Formula & Symmetry & Functional & Result \\
\hline
InGaSc₂O₆ & Cm, monoclinic & DFT (PBEsol) & mean Sc–neighbor distance (4 nearest neighbors) 2.047 angstrom \\
In₃GaSc₂N₆ & Cm, monoclinic & DFT (PBEsol) & mean Sc–neighbor distance (4 nearest neighbors) 2.104 angstrom \\
YScIn₂Al₈N₁₂ & Cm, monoclinic & DFT (PBE) & mean Sc–neighbor distance (4 nearest neighbors) 2.154 angstrom; mean Y–neighbor distance (4 nearest neighbors) 2.268 angstrom \\